| crystal | symmetry | case | functional | average outward displacement of the defect's nearest neighbors [angstrom] | maximum change in position of a host atom [angstrom] |
|---|---|---|---|---|---|
| AlB6P5As2 | Cm | neutral As vacancy (next to 1 B), 42-atom cell | DFT-r2SCAN | 0.086 | 0.377 |